1. 8H-zinc sulfide: HSE06 hybrid DFT theoretical smallest direct band-gap energy E$_{g}$,dir 3.39 eV [experiment: band gap = 3.83 eV (8H)]
2. olivine magnesium orthogermanate: HSE06 hybrid DFT theoretical smallest direct band-gap energy E$_{g}$,dir 5.51 eV [experiment: Mg2GeO4 (spinel, Fd-3m): optical gap = 5.1 eV (film, spectroscopic ellipsometry)]
3. PdF4 in Fdd2: HSE06 hybrid DFT theoretical smallest direct band-gap energy E$_{g}$,dir 2.98 eV
4. DyMoO$_{4}$ in I4$_{1}$/a, no. 88: r2SCAN meta-GGA (remark: 4f levels left out) theoretical smallest direct band-gap energy E$_{g}$,dir 0.32 eV
5. Pb$_{2}$Sn$_{2}$S$_{3}$I$_{2}$ in P$\bar{3}$m1, no. 164: HSE06 hybrid DFT theoretical smallest direct band-gap energy E$_{g}$,dir 1.03 eV
6. GeH in P-3m1: r2SCAN+rVV10 theoretical smallest direct band-gap energy E$_{g}$,dir 1.30 eV
7. KNa$_{2}$BP$_{2}$ in P2$_{1}$/c, no. 14: HSE06 hybrid DFT theoretical smallest direct band-gap energy E$_{g}$,dir 3.00 eV
8. PbGeO3 in Pm-3m: HSE06 hybrid DFT theoretical smallest direct band-gap energy E$_{g}$,dir 3.01 eV
9. RbBiSe$_{2}$ in R$\bar{3}$m, no. 166: HSE06 hybrid DFT theoretical smallest direct band-gap energy E$_{g}$,dir 2.12 eV
10. PbTe$_{2}$F$_{10}$ in P$\bar{4}$m2, no. 115: HSE06 hybrid DFT theoretical smallest direct band-gap energy E$_{g}$,dir 6.48 eV
11. lutetium oxychloride (LuOCl) in P4/nmm, no. 129: HSE06 hybrid DFT theoretical smallest direct band-gap energy E$_{g}$,dir 6.16 eV, crystal density 6.69 g/cm³, E$_{hull}$ (compound itself excluded from the hull) 73 meV atom⁻¹
12. gallium oxyhydroxide (GaO(OH)) in R3m, no. 160: r2SCAN+D4 theoretical smallest direct band-gap energy E$_{g}$,dir 4.71 eV [experiment: GaO(OH) (α, Pnma): optical gap = 5.27 eV (direct allowed transition, sol-gel dip-coated film on quartz, UV-VIS absorption)]
13. CeHg2O2F4 in P-3m1: r2SCAN+rVV10 theoretical smallest direct band-gap energy E$_{g}$,dir 2.12 eV
14. Li3AlCl6 in R3: HSE06 hybrid DFT theoretical smallest direct band-gap energy E$_{g}$,dir 6.56 eV, crystal density 2.24 g/cm³
15. zirconium nitride fluoride (ZrNF) in P2$_{1}$/c, no. 14: HSE06 hybrid DFT theoretical smallest direct band-gap energy E$_{g}$,dir 3.77 eV
16. AuPH$_{2}$ in P3$_{1}$21, no. 152: r2SCAN+rVV10 theoretical smallest direct band-gap energy E$_{g}$,dir 1.46 eV